Simulation summary

[r2SCAN+U] ZnCuGe₂O₆ in C2/c: 3d-projected electron count per Cu site in the occupied bands = 9.2, occupied Cu 3d band centre relative to the VBM = -3.21 eV, 3d-projected electron count per Zn site in the occupied bands = 9.9, occupied Zn 3d band centre relative to the VBM = -3.83 eV, 4s-projected electron count per Ge site in the occupied bands = 0.5, occupied Ge 4s band centre relative to the VBM = -7.71 eV